Calculated properties

We ran r²SCAN+rVV10 on isobutane adsorbed on bare Cu(111) (non-dissociative adsorption, θ = 1.14 nm⁻²) and found that its shortest interfacial H-Cu bond, adsorbate H to substrate Cu is 1.94 angstrom and its largest change in C-H bond length on adsorption is 0.023 angstrom.